Relaxed structures from a DFT study of one NO molecule in porous organosilicate glass (SiCOH) with two methyl groups to three Si (modelled as Si27C18O45H54)

They can include metastable forms, forms that only their symmetry keeps from distorting, and reference structures, such as a clean host or a free molecule. Many lattices were held, and may come from another functional. Learned potentials proposed many of the starting structures, and made any amorphous part.

A cell of the film with one added NO (18 C, 54 H, 1 N, 46 O and 27 Si atoms, net moment 1 μB), relaxed in r2SCAN+rVV10:
146
Lattice="12.5733 0.129 0.0919 0.1428 13.7754 0.4231 0.101 0.4051 12.913" pbc="T T T"
O 2.622 4.581 0.31
Si 7.777 1.079 0.361
C 9.534 1.598 0.354
O 0.163 2.246 0.545
H 9.794 5.588 0.671
Si 1.866 5.923 0.787
O 0.466 8.831 0.794
O 6.852 2.282 0.961
O 0.281 5.592 1.005
O 2.836 10.641 1.326
H 9.903 1.779 1.368
Si 5.297 2.517 1.36
H 10.335 4.044 1.355
Si 11.508 8.733 1.384
O 6.15 11.425 1.375
C 10.143 5.095 1.585
O 2.214 1.132 1.705
O 7.718 13.544 1.715
Si 10.078 11.361 1.779
H 5.44 4.898 1.949
Si 0.73 1.713 1.954
O 4.792 1.163 2.13
O 10.953 10.047 2.122
Si 11.668 5.911 2.199
H 3.655 6.855 2.21
H 9.337 5.143 2.325
C 2.597 6.602 2.335
O 8.583 11.147 2.342
Si 7.266 12.124 2.34
O 11.428 7.509 2.428
C 5.13 3.982 2.461
O 10.774 12.636 2.462
Si 3.405 0.486 2.591
O 7.032 7.314 2.602
H 2.06 7.516 2.616
O 12.378 0.681 2.659
H 4.085 4.106 2.764
Si 2.995 11.18 2.839
O 3.639 12.673 2.789
O 0.798 2.933 3.016
H 8.067 2.833 3.087
H 2.511 5.895 3.166
H 5.037 9.924 3.328
H 5.736 3.87 3.364
O 1.506 11.255 3.498
O 12.153 5.325 3.643
N 6.412 7.315 3.589
Si 11.385 13.486 3.677
C 4.061 10.034 3.809
O 10.058 0.577 3.932
H 3.598 9.045 3.876
O 10.941 3.058 4.134
Si 12.372 3.805 4.144
C 6.739 12.322 4.088
O 3.128 0.798 4.153
C 8.134 2.649 4.164
H 5.819 12.898 4.193
H 7.349 1.931 4.426
Si 9.791 2.021 4.631
H 6.61 11.355 4.583
H 7.543 12.857 4.609
H 7.924 3.588 4.687
H 4.221 10.404 4.828
O 12.037 12.526 4.801
Si 0.868 11.608 4.956
O 0.444 3.684 5.529
H 12.455 9.551 5.502
Si 2.527 0.223 5.554
O 1.922 12.579 5.732
C 0.551 10.099 5.949
O 1.425 1.284 6.087
O 9.909 1.849 6.236
H 1.48 9.562 6.162
Si 0.85 2.654 6.734
H 4.877 13.209 6.652
H 12.655 10.481 6.997
H 4.334 0.93 7.077
H 10.205 4.832 7.135
H 9.029 13 7.142
C 4.067 13.754 7.148
H 3.023 3.64 7.291
H 10.692 12.669 7.622
Si 10.449 2.446 7.651
O 12.078 2.418 7.66
C 2.089 3.452 7.831
H 8.741 4.191 7.904
C 9.835 4.16 7.917
C 9.655 12.663 7.973
H 3.762 13.172 8.02
H 1.722 4.415 8.202
H 9.382 11.63 8.214
H 2.317 2.827 8.701
O 9.919 1.451 8.811
H 10.171 4.553 8.882
H 0.367 13.594 9.101
H 1.525 12.246 9.178
H 10.507 7.948 9.259
H 2.084 13.923 9.332
Si 9.431 13.741 9.447
C 1.277 13.23 9.591
H 5.011 1.526 9.721
O 7.852 13.883 9.802
H 12.491 3.677 9.928
H 4.484 4.145 9.971
H 4.715 13.583 10.074
H 3.316 5.455 10.216
C 5.038 0.579 10.27
C 10.258 7.801 10.314
H 9.173 7.884 10.425
H 10.555 6.785 10.593
C 4.077 4.843 10.708
O 10.212 13.135 10.74
H 11.116 3.128 10.89
C 12.108 3.584 10.947
H 4.886 5.506 11.028
O 10.685 10.546 10.964
Si 6.906 13.891 11.128
H 4.431 0.696 11.174
O 12.744 8.874 11.246
H 12.012 4.588 11.378
Si 11.116 9.026 11.371
Si 1.059 13.172 11.416
H 6.976 9.353 11.502
O 0.565 0.87 11.552
O 2.214 2.918 11.649
Si 10.85 12.002 11.669
O 7.382 1.181 11.761
O 6.975 12.403 11.787
Si 0.673 2.449 11.889
O 2.39 9.989 11.918
O 12.423 12.285 11.919
Si 3.369 3.946 12.149
O 2.402 12.624 12.155
Si 1.315 8.854 12.304
O 4.656 11.278 12.254
O 2.068 7.431 12.489
C 7.007 9.682 12.545
H 9.758 2.926 12.694
Si 3.098 11.253 12.652
Si 6.21 11.328 12.728
H 10.268 1.233 12.816
O 4.531 3.109 12.912
H 8.055 9.724 12.861
O 10.736 8.804 12.957
O 10.095 12 13.096
H 6.503 8.925 13.154

A cell of the film with one added NO (18 C, 54 H, 1 N, 46 O and 27 Si atoms, net moment 1 μB), relaxed in r2SCAN+rVV10:
146
Lattice="13.3844 -0.1208 0.0651 -0.1024 13.5384 -0.6705 0.1121 -0.6492 11.4552" pbc="T T T"
H 11.673 6.864 -0.289
H 0.441 6.923 0.222
C 0.875 7.929 0.175
C 7.533 11.948 0.186
O 10.361 12.138 0.203
O 6.127 4.773 0.319
H 11.242 5.246 0.317
H 2.71 0.241 0.377
H 7.534 10.867 0.363
Si 8.513 2.007 0.525
H 0.107 8.657 0.451
Si 11.824 11.515 0.523
H 1.848 12.39 0.478
H 6.611 12.359 0.61
C 2.607 13.164 0.613
H 3.584 12.676 0.675
O 12.23 1.329 0.784
O 5.062 1.625 0.855
H 1.679 7.968 0.912
Si 9.022 12.725 0.934
O 9.111 0.806 1.422
O 11.718 10.173 1.405
O 12.69 12.617 1.358
O 7.891 3.154 1.48
N 0.563 4.594 1.465
H 1.756 10.458 1.529
Si 6.716 4.267 1.75
Si 12.738 0.706 2.183
O 13.075 4.176 2.244
H 8.223 6.143 2.151
H 2.826 9.23 2.209
Si 4.966 2.009 2.434
C 2.298 10.161 2.431
O 0.834 1.377 2.468
H 11.104 7.335 2.469
H 9.626 8.305 2.499
O 9.097 12.381 2.516
O 5.516 3.539 2.595
H 3.05 10.931 2.632
Si 2.303 0.71 2.711
C 7.399 5.677 2.7
O 3.4 1.91 2.866
H 6.632 6.438 2.877
C 10.588 8.144 2.996
Si 11.579 9.692 2.963
H 7.03 0.857 3.148
O 11.701 1.137 3.341
H 5.603 -0.161 3.439
C 5.983 0.867 3.467
O 13.062 9.427 3.554
H 7.783 5.347 3.669
O 10.851 10.873 3.811
Si 1.187 9.975 3.894
H 2.068 5.417 4.013
H 10.387 7.811 4.018
Si 9.707 12.019 3.979
O 2.242 -0.093 4.134
H 4.743 8.321 4.159
H 5.963 1.201 4.51
H 3.511 4.537 4.526
Si 1.12 12.967 4.634
H 4.668 10.019 4.656
H 7.877 10.552 4.711
O 1.148 11.362 4.742
H 1.903 3.83 4.757
C 2.474 4.763 4.794
Si 11.793 0.735 4.927
O 1.766 8.825 4.889
C 4.623 8.988 5.019
O 13.111 -0.204 5.055
C 8.365 11.453 5.096
H 7.601 12.231 5.199
O 10.499 -0.185 5.286
H 12.238 7.557 5.537
H 12.678 2.894 5.62
H 5.477 8.829 5.687
H 3.422 2.485 5.763
Si 3.039 8.614 5.884
C 11.908 2.213 6
H 4.16 11.987 5.992
H 4.419 1.081 6.133
H 10.968 2.769 6.055
H 8.758 11.231 6.094
Si 2.323 5.618 6.411
O 3.047 7.073 6.364
H 5.569 12.966 6.454
C 3.821 1.881 6.581
C 12.323 7.911 6.569
H 12.939 8.814 6.557
O 1.675 0.028 6.721
O 0.745 5.807 6.759
C 4.895 12.17 6.784
H 11.322 8.174 6.925
H 5.488 11.258 6.906
H 12.2 1.932 7.017
H 4.476 2.514 7.186
O 2.866 9.563 7.184
H 11.746 11.991 7.201
H 9.75 0.775 7.414
Si 2.491 1.121 7.596
O 3.065 4.804 7.619
Si 13.055 6.605 7.634
H 11.235 10.39 7.762
C 11.527 11.391 8.091
H 8.363 1.555 8.203
O 1.414 2.211 8.151
H 7.459 3.945 8.199
O 11.844 5.64 8.159
C 9.273 0.972 8.378
O 0.837 10.714 8.38
Si 4.081 12.629 8.374
Si 2.339 10.15 8.588
H 10.677 11.845 8.61
H 8.965 0.013 8.807
O 0.437 7.384 8.85
O 3.127 0.316 8.863
O 10.748 3.346 8.962
O 3.334 11.344 9.034
C 7.523 4.266 9.243
Si 3.285 4.982 9.217
H 7.647 5.354 9.244
Si 12.989 11.311 9.202
O 13.295 3.916 9.441
Si 11.794 4.536 9.35
Si 10.396 1.862 9.525
Si 1.131 3.003 9.537
O 4.827 4.784 9.619
O 0.089 12.918 9.61
O 11.805 1.06 9.691
H 8.423 3.834 9.681
O 2.81 6.453 9.656
O 2.318 9.015 9.742
Si 1.637 7.544 9.936
O 5.576 2.263 10.012
O 2.439 3.83 9.99
O 5.32 -0.4 10.087
Si 6.008 3.838 10.186
O 12.653 10.488 10.58
H 7.609 11.467 10.56
Si 12.967 0.693 10.749
O 0.765 1.916 10.679
Si 5.858 0.902 10.855
C 11.242 5.295 10.936
H 10.178 5.547 10.857
O 7.461 0.736 11.032
O 9.743 2.013 11.017

A cell of the film with one added NO (18 C, 54 H, 1 N, 46 O and 27 Si atoms, net moment 1 μB), relaxed in r2SCAN+rVV10:
146
Lattice="13.3844 -0.1208 0.0651 -0.1024 13.5384 -0.6705 0.1121 -0.6492 11.4552" pbc="T T T"
H 0.445 6.921 0.241
C 0.875 7.926 0.186
C 7.526 11.951 0.184
O 10.356 12.133 0.202
O 6.13 4.78 0.335
H 11.271 5.296 0.302
H 2.724 0.239 0.386
H 7.525 10.87 0.353
Si 8.511 2.011 0.523
H 0.107 8.652 0.467
Si 11.823 11.513 0.506
H 1.847 12.39 0.476
H 6.607 12.362 0.615
C 2.612 13.157 0.618
H 3.584 12.66 0.683
O 12.244 1.349 0.789
O 5.08 1.596 0.884
H 1.685 7.971 0.917
Si 9.018 12.724 0.93
O 12.695 12.616 1.334
O 9.109 0.805 1.411
O 11.73 10.169 1.389
O 7.889 3.151 1.488
O 0.533 4.573 1.546
H 1.765 10.454 1.53
Si 6.716 4.265 1.763
Si 12.744 0.702 2.181
N 12.968 4.139 2.21
H 8.226 6.137 2.178
H 2.837 9.229 2.213
H 11.099 7.337 2.44
C 2.305 10.159 2.434
O 0.84 1.365 2.481
Si 4.975 2 2.457
H 9.624 8.312 2.489
O 9.091 12.384 2.513
O 5.512 3.536 2.601
H 3.054 10.931 2.638
Si 2.309 0.696 2.721
C 7.401 5.667 2.723
O 3.408 1.893 2.884
H 6.635 6.427 2.906
Si 11.585 9.69 2.946
C 10.591 8.144 2.978
H 7.048 0.876 3.179
O 11.7 1.116 3.338
H 5.632 -0.148 3.503
C 6.003 0.883 3.506
O 13.066 9.421 3.544
H 7.785 5.329 3.69
O 10.858 10.874 3.79
Si 1.189 9.966 3.893
H 2.054 5.395 4.017
H 10.396 7.805 3.999
Si 9.708 12.012 3.971
O 2.244 -0.111 4.142
H 4.757 8.372 4.151
H 5.989 1.24 4.542
H 3.495 4.506 4.517
Si 1.118 12.953 4.64
H 4.645 10.064 4.658
H 7.899 10.519 4.701
O 1.147 11.349 4.75
H 1.883 3.818 4.782
C 2.465 4.745 4.798
Si 11.793 0.721 4.925
O 1.766 8.813 4.885
C 4.622 9.03 5.015
O 13.11 -0.219 5.058
C 8.374 11.427 5.088
H 7.599 12.192 5.195
O 10.496 -0.195 5.287
H 12.243 7.573 5.536
H 12.683 2.878 5.617
H 5.478 8.885 5.683
H 3.426 2.467 5.751
Si 3.045 8.614 5.876
C 11.908 2.202 5.995
H 10.97 2.763 6.042
H 4.179 11.996 5.995
H 4.425 1.067 6.129
H 8.772 11.207 6.084
O 3.089 7.065 6.328
Si 2.344 5.622 6.406
H 5.586 12.969 6.47
C 3.826 1.868 6.572
C 12.332 7.924 6.568
H 12.951 8.825 6.556
O 1.671 0.02 6.726
O 0.772 5.837 6.764
C 4.907 12.174 6.793
H 11.333 8.191 6.927
H 5.496 11.26 6.918
H 12.192 1.922 7.015
H 4.479 2.506 7.175
O 2.854 9.54 7.19
H 11.751 12.017 7.183
H 9.754 0.766 7.421
Si 2.494 1.116 7.591
O 3.085 4.813 7.619
Si 13.059 6.614 7.63
H 11.238 10.411 7.73
O 1.426 2.219 8.138
O 11.849 5.631 8.126
C 11.529 11.41 8.068
H 8.364 1.554 8.196
H 7.42 3.927 8.201
C 9.272 0.971 8.382
O 0.835 10.729 8.365
Si 4.081 12.629 8.378
Si 2.33 10.15 8.585
H 10.675 11.859 8.586
H 8.961 0.017 8.817
O 3.126 0.314 8.861
O 0.411 7.385 8.867
O 10.739 3.352 8.955
O 3.334 11.339 9.027
C 7.5 4.244 9.245
Si 3.282 4.997 9.22
H 7.642 5.33 9.248
Si 12.984 11.321 9.187
Si 11.791 4.541 9.33
O 13.287 3.911 9.428
Si 10.392 1.87 9.525
Si 1.13 3.007 9.523
O 4.816 4.797 9.647
O 2.8 6.469 9.645
O 0.081 12.923 9.611
O 11.803 1.072 9.695
H 8.399 3.797 9.672
O 2.292 9.026 9.749
Si 1.622 7.55 9.943
O 5.539 2.267 10.047
O 2.426 3.848 9.985
O 5.312 -0.4 10.101
Si 5.992 3.838 10.206
O 12.639 10.488 10.557
H 7.597 11.479 10.56
Si 12.97 0.702 10.748
O 0.772 1.918 10.664
H 10.18 5.557 10.84
Si 5.85 0.9 10.871
C 11.248 5.324 10.907
O 7.458 0.752 11.023
O 9.74 2.025 11.018
H 11.782 6.256 11.111

A cell of the film with one added NO (18 C, 54 H, 1 N, 46 O and 27 Si atoms, net moment 1 μB), relaxed in r2SCAN+rVV10:
146
Lattice="13.3844 -0.1208 0.0651 -0.1024 13.5384 -0.6705 0.1121 -0.6492 11.4552" pbc="T T T"
C 0.871 7.924 0.185
C 7.538 11.956 0.183
O 10.368 12.144 0.202
O 6.158 4.767 0.312
H 11.293 5.334 0.287
H 0.453 6.914 0.253
H 2.713 0.25 0.39
H 7.542 10.874 0.351
Si 8.509 2.019 0.536
H 0.093 8.642 0.46
Si 11.833 11.515 0.507
H 1.847 12.399 0.487
H 6.619 12.363 0.617
C 2.608 13.171 0.624
H 3.584 12.681 0.688
O 12.229 1.332 0.795
O 5.058 1.617 0.875
H 1.68 7.99 0.915
Si 9.029 12.73 0.932
O 12.71 12.611 1.339
O 9.114 0.812 1.419
O 11.733 10.168 1.384
O 7.904 3.161 1.513
H 1.789 10.457 1.528
Si 6.721 4.276 1.758
Si 12.743 0.698 2.186
H 8.232 6.145 2.187
H 2.859 9.232 2.214
H 11.149 7.32 2.425
C 2.325 10.161 2.433
O 0.832 1.377 2.489
Si 4.967 2.017 2.45
H 9.661 8.275 2.468
O 9.102 12.381 2.512
O 5.508 3.552 2.588
O 11.071 4.062 2.632
H 3.073 10.933 2.641
Si 2.303 0.712 2.726
C 7.377 5.7 2.705
H 6.609 6.47 2.822
O 3.402 1.91 2.887
Si 11.598 9.679 2.939
C 10.626 8.118 2.962
H 7.044 0.894 3.163
O 11.698 1.092 3.349
N 10.237 3.909 3.431
H 5.631 -0.133 3.487
C 6 0.899 3.492
O 13.082 9.429 3.534
H 7.711 5.391 3.699
O 10.852 10.848 3.789
Si 1.206 9.967 3.889
H 2.05 5.37 4.018
H 10.43 7.772 3.981
Si 9.708 11.992 3.97
O 2.243 -0.097 4.146
H 4.768 8.358 4.162
H 5.989 1.252 4.529
H 3.516 4.522 4.523
Si 1.126 12.951 4.646
H 4.664 10.052 4.665
H 7.88 10.511 4.682
O 1.17 11.347 4.748
H 1.924 3.798 4.801
C 2.481 4.74 4.804
Si 11.791 0.698 4.937
O 1.779 8.811 4.88
C 4.634 9.02 5.024
O 13.111 -0.235 5.071
C 8.361 11.412 5.075
H 7.594 12.186 5.177
O 10.498 -0.223 5.301
H 12.276 7.592 5.522
H 12.659 2.87 5.626
H 5.487 8.872 5.695
H 3.435 2.454 5.759
Si 3.052 8.612 5.879
C 11.901 2.178 6.01
H 4.187 11.995 6.002
H 10.954 2.721 6.078
H 8.749 11.187 6.074
H 4.437 1.06 6.153
O 3.089 7.066 6.339
Si 2.348 5.62 6.408
H 5.598 12.961 6.484
C 3.831 1.862 6.586
C 12.344 7.929 6.559
H 12.961 8.832 6.572
O 1.677 0.015 6.733
O 0.774 5.832 6.758
C 4.914 12.168 6.802
H 11.338 8.188 6.904
H 5.498 11.251 6.927
H 12.208 1.896 7.022
H 4.478 2.506 7.189
O 2.857 9.544 7.189
H 11.756 12.02 7.182
H 9.738 0.757 7.435
Si 2.497 1.11 7.602
O 3.083 4.807 7.622
Si 13.058 6.609 7.619
H 11.236 10.418 7.735
O 1.425 2.209 8.148
O 11.842 5.625 8.1
C 11.531 11.417 8.069
H 8.351 1.55 8.209
H 7.384 3.927 8.157
C 9.259 0.968 8.395
O 0.839 10.738 8.362
Si 4.085 12.623 8.387
Si 2.33 10.15 8.585
H 10.681 11.872 8.586
H 8.948 0.015 8.836
O 3.129 0.307 8.872
O 0.401 7.372 8.867
O 10.73 3.35 8.952
O 3.339 11.332 9.035
C 7.486 4.246 9.2
Si 3.275 4.993 9.223
H 7.623 5.333 9.198
Si 12.988 11.329 9.186
Si 11.784 4.542 9.312
O 13.28 3.912 9.411
Si 10.383 1.871 9.532
Si 1.12 3.007 9.527
H 8.395 3.803 9.607
O 2.794 6.468 9.642
O 0.082 12.931 9.61
O 11.79 1.069 9.704
O 4.808 4.795 9.655
O 2.281 9.022 9.744
Si 1.613 7.545 9.94
O 5.542 2.263 10.027
O 2.414 3.85 9.99
O 5.317 -0.404 10.107
Si 5.995 3.834 10.187
O 12.646 10.492 10.555
H 7.606 11.485 10.559
O 0.752 1.931 10.675
Si 12.959 0.705 10.757
H 10.173 5.558 10.823
Si 5.844 0.906 10.87
C 11.246 5.343 10.881
O 7.45 0.764 11.044
O 9.732 2.036 11.026
H 11.767 6.287 11.059

A cell of the film with one added NO (18 C, 54 H, 1 N, 46 O and 27 Si atoms, net moment 1 μB), relaxed in r2SCAN+rVV10:
146
Lattice="13.3844 -0.1208 0.0651 -0.1024 13.5384 -0.6705 0.1121 -0.6492 11.4552" pbc="T T T"
H 0.45 6.915 0.248
C 0.869 7.925 0.18
C 7.527 11.949 0.183
O 10.358 12.135 0.201
O 6.128 4.776 0.34
H 11.284 5.36 0.285
H 2.716 0.247 0.385
H 7.531 10.867 0.352
Si 8.504 2.007 0.524
H 0.092 8.644 0.456
Si 11.826 11.514 0.504
H 1.85 12.393 0.477
H 6.609 12.355 0.619
C 2.61 13.166 0.618
H 3.585 12.676 0.682
O 12.228 1.339 0.79
O 5.071 1.612 0.883
H 1.679 7.989 0.909
Si 9.019 12.722 0.929
O 12.701 12.614 1.33
O 9.108 0.805 1.413
O 11.732 10.17 1.386
O 7.887 3.146 1.492
H 1.778 10.459 1.529
Si 6.717 4.264 1.769
Si 12.742 0.701 2.18
H 8.268 6.097 2.194
H 2.848 9.233 2.211
H 11.146 7.323 2.421
C 2.317 10.162 2.433
O 0.833 1.372 2.481
Si 4.97 2.004 2.459
H 9.656 8.274 2.473
O 9.092 12.378 2.511
O 5.515 3.536 2.612
H 3.067 10.933 2.639
Si 2.303 0.705 2.721
N 11.154 4.153 2.682
C 7.409 5.669 2.72
O 3.403 1.901 2.887
H 6.662 6.457 2.855
Si 11.593 9.681 2.941
C 10.624 8.119 2.962
H 7.037 0.859 3.168
O 11.698 1.099 3.345
O 10.309 3.914 3.448
H 5.613 -0.157 3.479
C 5.993 0.871 3.496
O 13.076 9.435 3.542
H 7.75 5.344 3.708
O 10.844 10.849 3.788
Si 1.203 9.967 3.892
H 2.08 5.396 4.013
H 10.432 7.772 3.982
Si 9.701 11.995 3.968
O 2.24 -0.107 4.139
H 4.767 8.353 4.165
H 5.982 1.214 4.536
H 3.532 4.529 4.526
Si 1.122 12.948 4.639
H 4.658 10.05 4.656
H 7.875 10.515 4.684
H 1.93 3.816 4.778
C 2.496 4.753 4.798
O 1.174 11.345 4.757
Si 11.792 0.695 4.93
O 1.776 8.806 4.878
C 4.631 9.02 5.023
O 13.105 -0.251 5.053
C 8.357 11.416 5.077
H 7.59 12.19 5.184
O 10.493 -0.217 5.292
H 12.287 7.597 5.514
H 12.684 2.852 5.635
H 5.483 8.879 5.695
H 3.43 2.464 5.752
Si 3.049 8.615 5.879
C 11.919 2.165 6.014
H 4.179 11.998 5.998
H 4.424 1.064 6.14
H 10.979 2.719 6.089
H 8.748 11.188 6.074
O 3.087 7.071 6.349
Si 2.352 5.622 6.407
H 5.586 12.97 6.48
C 3.824 1.868 6.577
C 12.348 7.928 6.554
H 12.961 8.833 6.574
O 1.662 0.03 6.722
O 0.775 5.827 6.752
C 4.904 12.175 6.799
H 11.339 8.182 6.894
H 5.491 11.26 6.926
H 12.225 1.87 7.023
H 4.476 2.507 7.18
O 2.851 9.553 7.183
H 11.742 12.022 7.182
H 9.738 0.776 7.421
Si 2.487 1.119 7.593
O 3.087 4.808 7.621
Si 13.06 6.606 7.612
H 11.229 10.417 7.731
O 1.419 2.221 8.139
O 11.844 5.622 8.092
C 11.521 11.416 8.068
H 8.35 1.559 8.205
H 7.419 3.94 8.206
C 9.26 0.977 8.384
O 0.827 10.735 8.358
Si 4.072 12.63 8.382
Si 2.321 10.153 8.58
H 10.668 11.866 8.586
H 8.952 0.019 8.816
O 3.116 0.314 8.863
O 0.403 7.369 8.859
O 10.73 3.355 8.955
O 3.324 11.34 9.03
C 7.497 4.259 9.25
Si 3.277 4.994 9.222
Si 12.978 11.327 9.184
Si 11.783 4.548 9.311
H 7.628 5.347 9.25
O 13.279 3.918 9.419
Si 10.383 1.872 9.527
Si 1.118 3.011 9.524
O 2.795 6.469 9.64
O 0.075 12.929 9.608
O 11.792 1.072 9.696
H 8.401 3.822 9.676
O 4.81 4.796 9.656
O 2.278 9.023 9.737
Si 1.612 7.545 9.935
O 5.546 2.269 10.042
O 2.415 3.85 9.987
O 5.3 -0.397 10.106
Si 5.991 3.841 10.21
O 12.638 10.489 10.552
H 7.594 11.477 10.56
O 0.755 1.927 10.666
Si 12.958 0.706 10.751
H 10.169 5.577 10.81
Si 5.844 0.903 10.872
C 11.241 5.361 10.873
O 7.451 0.744 11.027
O 9.732 2.026 11.021
H 11.763 6.306 11.045

A cell of the film with one added NO (18 C, 54 H, 1 N, 46 O and 27 Si atoms, net moment 1 μB), relaxed in r2SCAN+rVV10:
146
Lattice="13.3844 -0.1208 0.0651 -0.1024 13.5384 -0.6705 0.1121 -0.6492 11.4552" pbc="T T T"
N 5.474 8.025 0
H 0.487 6.909 0.247
C 0.898 7.923 0.182
C 7.534 11.957 0.176
O 10.365 12.141 0.187
O 6.109 4.778 0.347
H 11.292 5.268 0.298
H 2.734 0.236 0.379
H 7.529 10.877 0.351
Si 8.517 2.015 0.516
H 0.118 8.636 0.465
Si 11.829 11.524 0.51
H 1.853 12.389 0.467
O 4.572 7.678 0.65
H 6.616 12.372 0.606
C 2.619 13.155 0.611
H 3.59 12.657 0.681
O 12.243 1.34 0.773
O 5.081 1.611 0.873
H 1.711 7.988 0.907
Si 9.027 12.73 0.918
O 12.692 12.627 1.346
O 9.117 0.812 1.406
O 11.724 10.182 1.396
O 7.897 3.16 1.476
H 1.763 10.465 1.536
Si 6.717 4.263 1.766
Si 12.75 0.717 2.172
H 8.198 6.163 2.155
H 2.829 9.235 2.217
C 2.3 10.165 2.44
O 0.849 1.376 2.464
Si 4.983 1.992 2.452
H 11.07 7.354 2.459
H 9.605 8.346 2.498
O 9.106 12.388 2.501
O 5.529 3.523 2.616
H 3.051 10.933 2.648
Si 2.312 0.698 2.712
C 7.401 5.671 2.72
O 3.417 1.888 2.882
H 6.626 6.413 2.937
C 10.568 8.169 2.99
Si 11.58 9.704 2.954
H 7.054 0.85 3.155
O 11.715 1.153 3.331
H 5.635 -0.175 3.458
C 6.009 0.855 3.481
O 13.059 9.422 3.545
H 7.822 5.332 3.671
O 10.866 10.894 3.802
Si 1.181 9.972 3.895
H 2.038 5.379 4.013
H 10.368 7.839 4.013
Si 9.714 12.033 3.965
O 2.241 -0.112 4.13
H 4.72 8.347 4.125
H 5.995 1.192 4.523
H 3.501 4.525 4.515
H 4.646 10.041 4.632
Si 1.116 12.961 4.632
H 7.896 10.552 4.699
O 1.133 11.357 4.748
H 1.908 3.805 4.791
C 2.468 4.745 4.797
Si 11.799 0.746 4.917
O 1.757 8.823 4.892
C 4.613 9.008 4.992
O 13.111 -0.199 5.051
C 8.372 11.462 5.08
H 7.599 12.232 5.172
O 10.498 -0.166 5.271
H 12.26 7.58 5.531
H 12.701 2.892 5.634
H 5.478 8.849 5.643
H 3.443 2.465 5.737
Si 3.041 8.615 5.873
C 11.917 2.218 5.997
H 10.983 2.787 6.043
H 4.184 11.994 5.99
H 4.434 1.061 6.12
H 8.761 11.252 6.082
O 3.074 7.07 6.337
Si 2.34 5.62 6.404
H 5.595 12.962 6.465
C 3.838 1.866 6.56
C 12.338 7.926 6.566
H 12.953 8.83 6.564
O 1.676 0.026 6.716
O 0.767 5.824 6.767
C 4.912 12.17 6.788
H 11.335 8.186 6.918
H 5.497 11.254 6.915
H 12.19 1.927 7.016
H 4.492 2.502 7.163
O 2.87 9.551 7.184
H 11.74 11.995 7.193
H 9.738 0.783 7.406
Si 2.502 1.12 7.58
O 3.09 4.81 7.611
Si 13.06 6.614 7.629
H 11.228 10.396 7.759
O 1.436 2.225 8.124
O 11.844 5.641 8.13
C 11.525 11.396 8.085
H 8.355 1.559 8.204
H 7.451 3.966 8.228
C 9.267 0.977 8.373
O 0.838 10.721 8.364
Si 4.086 12.633 8.372
Si 2.338 10.153 8.58
H 10.679 11.853 8.608
H 8.963 0.017 8.803
O 3.133 0.319 8.851
O 10.739 3.353 8.945
O 0.419 7.385 8.863
O 3.335 11.347 9.024
Si 3.287 4.994 9.211
Si 12.991 11.318 9.19
C 7.516 4.273 9.276
Si 11.792 4.539 9.323
H 7.646 5.361 9.293
O 13.29 3.912 9.407
Si 10.393 1.87 9.514
Si 1.132 3.009 9.511
O 4.82 4.796 9.64
O 2.813 6.472 9.632
O 0.089 12.925 9.595
O 11.804 1.069 9.681
H 8.413 3.83 9.71
O 2.307 9.024 9.741
Si 1.633 7.55 9.935
O 5.559 2.273 10.034
O 2.424 3.853 9.979
O 5.316 -0.393 10.092
Si 5.998 3.846 10.211
O 0.771 1.921 10.65
O 12.661 10.494 10.57
H 7.604 11.478 10.551
Si 12.971 0.703 10.735
Si 5.858 0.906 10.863
C 11.262 5.307 10.913
H 10.193 5.545 10.858
O 7.463 0.749 11.021
O 9.745 2.025 11.008
H 11.801 6.235 11.121
